DFT results

We ran DFT-r2SCAN on Cd5ZnTeS3Se2 (Cm) and found that its effective mass of electrons is 0.12 m0.
We ran r²SCAN+SOC on intermetallic Co3Cu (P4/mmm, No. 123) and found that its electronic density of states near the Fermi level (within about 0.2 eV) is 0.659 states/eV per atom, its highest spin magnetic moment among all atomic sites is 1.883 Bohr magnetons and its magnitude of the largest atomic orbital magnetic moment is 0.074 Bohr magnetons.
We ran r²SCAN+D3(BJ)-ATM on YAlPAs (R3m, No. 160) (remark: without LO-TO splitting) and found that its highest optical phonon frequency at Γ is 431 cm⁻¹.
When SbGaSe2Te (Cm) is calculated with rVV10, the mean atomic volume is 27.9 Å³ per atom.